With r2SCAN, from the Fermi surface, we obtain for Li₁₂Mg₃Si₄ [I-43d] a mean plasma frequency of 1.39 eV. With r2SCAN, from the Fermi surface, we obtain for PaTcGe [Pnma] a mean plasma frequency of 1.69 eV. Calculations on V₃Zn₂N [P4₁32] with r2SCAN, from the Fermi surface yield a mean plasma frequency of 1.44 eV. Calculations on CaTaN₂ [R-3m] with r2SCAN, from the Fermi surface yield a mean plasma frequency of 5.41 eV. With r2SCAN, from the Fermi surface, we obtain for SrY₂Te₈Se₂ [P-4m2] a mean plasma frequency of 7.03 eV. With r2SCAN, from the Fermi surface, we obtain for LiTi₈C₇O₂ [P-3m1] a mean plasma frequency of 2.84 eV. Calculations on K₄Sn₃Nb₈O₂₄ [R3m] with r2SCAN, from the Fermi surface yield a mean plasma frequency of 2.35 eV. With r2SCAN, from the Fermi surface, we obtain for Na₂ZnGa₃F₁₂ [P-1] a mean plasma frequency of 2.77 eV. Calculations on Ba2ScHfO6 [Fm-3m] with r2SCAN, from the Fermi surface yield a mean plasma frequency of 1.97 eV. With r2SCAN+rVV10, from the Fermi surface, we obtain for TiCuSn [P6₃mc] a mean plasma frequency of 2.04 eV. Calculations on Cu₃Ga₃Al [P-3m1] with r2SCAN, from the Fermi surface yield a mean plasma frequency of 6.74 eV. Calculations on Al₂CN [P-4m2] with r2SCAN, from the Fermi surface yield a mean plasma frequency of 5.18 eV.